Computed values

PET-OMAD-S (machine-learned potential) run on Zr6W [R-3] (remark: without LO-TO splitting) finished: highest-frequency Γ mode without LO–TO splitting = 175 1/cm